## Ba2Lu2O5 (P4/mmm, no. 123), +3% biaxial strain in the (001) plane
MACE-MPA-0 (machine-learned potential) results
strain energy: 22.05 meV atom⁻¹
⟨σ∥⟩ (tension positive): 6.481 GPa

## CrB-type yttrium monosilicide
HSE06 results
mean atomic volume: 21.5 Å^3/atom

## Mg3ZnO4 (R-3m, no. 166), -0.8% uniaxial strain along [1-100]
PET-MAD-S 1.6+D3(BJ) (machine-learned potential) results
mean κ_lat (T = 300 K): 14.02 W m⁻¹ K⁻¹
κph(300 K) perpendicular to the c axis: 17.44 W m⁻¹ K⁻¹
lattice thermal conductivity parallel to c (300 K): 7.181 W m⁻¹ K⁻¹
direction-averaged lattice contribution to the thermal conductivity at room temperature with every element isotopically pure: 14.77 W m⁻¹ K⁻¹

## PbSi3CGe3 (Amm2, no. 38)
HSE06 results
computed VBM–CBM gap: 0.00 eV

## rutile SnO2 (P42/mnm), +3.6% biaxial strain in the (110) plane, other dimensions held
HISS results
computed VBM–CBM gap: 3.07 eV
expt.: unstrained SnO2 (rutile, P42/mnm): band gap 3.5 eV

## Ge2As2Te5 (P-3m1, no. 164)
vdW-DF-cx results
mean atomic volume: 27.0 Å^3/atom

## RbK2TlBr4 (P2/m), +3.6% biaxial strain in the (001) plane
HSE06 results
computed Eg (direct): 4.670 eV

## Gd2Si2O7 (C2/m)
rigid-ion Morse (force field) results
remark: without LO-TO splitting
highest phonon wavenumber at q = 0 (without LO–TO splitting): 977 cm^-1